Computed values

With r²SCAN+rVV10, under hydrostatic pressure, we obtain for CdI2-type magnesium iodide a bulk modulus under hydrostatic pressure of 16 GPa.

With r²SCAN+rVV10, under hydrostatic pressure, we obtain for K3Au3Bi2 (R-3m) a bulk modulus under hydrostatic pressure of 24 GPa.

Calculations on NaVTeO$_6$ (P3) with r²SCAN, under hydrostatic pressure yield a bulk modulus under hydrostatic pressure of 45 GPa.

Calculations on perovskite KNiF3 (Pm-3m) with r²SCAN, under hydrostatic pressure yield a bulk modulus under hydrostatic pressure of 86 GPa.

Calculations on cesium antimony chloride (Cs$_3$Sb$_2$Cl$_9$) (R3m) with r²SCAN+rVV10, under hydrostatic pressure yield a bulk modulus under hydrostatic pressure of 17 GPa.

Calculations on SrCa2Cl6 (Immm) with r²SCAN+rVV10, under hydrostatic pressure yield a bulk modulus under hydrostatic pressure of 43 GPa.

Calculations on SbC$_2$F$_3$ (Pm) with r²SCAN+rVV10, under hydrostatic pressure yield a bulk modulus under hydrostatic pressure of 27 GPa.

With r²SCAN+rVV10, under hydrostatic pressure, we obtain for RbScS$_2$ (R$\bar{3}$m) a bulk modulus under hydrostatic pressure of 54 GPa.

Calculations on RbCu$_3$O$_2$ (C2/c) with r²SCAN, under hydrostatic pressure yield a bulk modulus under hydrostatic pressure of 13 GPa.